Computed values

La5Ga3 [C2/m] by r2SCAN → magnetic moment 0.0 μB/atom
Ti4VRu3 [Pmmm] by r2SCAN → magnetic moment 0.0 μB/atom
Rb2NiNp3O12 [R-3m] by r2SCAN → magnetic moment 0.2 μB/atom
C13H14Cl2CoN2 [P21/m] by r²SCAN+rVV10 → magnetic moment 0.0 μB/atom
Tl2CuF8 [C2/m] by r2SCAN → magnetic moment 0.0 μB/atom
hexagonal Mn3Ge by r2SCAN → magnetic moment 0.7 μB/atom [observed: Mn3Ge (D0_22, I4/mmm): saturation moment per atom = 0.23 μB (298 K, composition Mn3.4Ge)]
ScTi3Mn8 [Cm] by r2SCAN → magnetic moment 0.0 μB/atom
Cs4Fe3F10 [Cmce] by r²SCAN+U → magnetic moment 0.0 μB/atom
Tl3PbPu2S6 [C2/m] by r²SCAN+rVV10 → magnetic moment 0.8 μB/atom
TaNb3S6 [P6322] by r2SCAN → magnetic moment 0.0 μB/atom
MoPt6Ag [P4/mmm] by r2SCAN → magnetic moment 0.0 μB/atom
RhPt12Sb3 [P4/mmm] by r2SCAN → magnetic moment 0.1 μB/atom
CaLaGa [P63/mmc] by r2SCAN → magnetic moment 0.0 μB/atom
CaMn4O8 [C2/m] by r²SCAN+U → magnetic moment 1.1 μB/atom
Ru5Sn7 [I4mm] by r2SCAN → magnetic moment 0.0 μB/atom
Fe2Pd8Au [Immm] by r2SCAN → magnetic moment 0.8 μB/atom
FePd6Au2 [C2/m] by r2SCAN → magnetic moment 0.6 μB/atom
ordered MnGa0.25Al0.75 [Pmmm] by r2SCAN → magnetic moment 0.0 μB/atom
Fe4Zn [I4/m] by r2SCAN → magnetic moment 2.1 μB/atom
Li2AgPbCl6 [C2/c] by r²SCAN+rVV10 → magnetic moment 0.0 μB/atom
Ba4NpTa3O12 [Im-3m] by r²SCAN+U → magnetic moment 0.0 μB/atom
CsNaNbCl6 [P-31c] by r²SCAN+rVV10 → magnetic moment 0.1 μB/atom
Sc4TiGa5 [P4/mmm] by r2SCAN → magnetic moment 0.0 μB/atom
Ba6PtAs2N [P21/c] by r²SCAN+rVV10 → magnetic moment 0.1 μB/atom